| formula | symmetry | system | method | electronic DOS in a window of about ±0.4 eV centered on the Fermi energy [states/eV per atom] |
|---|---|---|---|---|
| CaZn11 | I41/amd | Ag substituting for Zn (site 1 of 3), 1 in 22 | r²SCAN | 0.194 |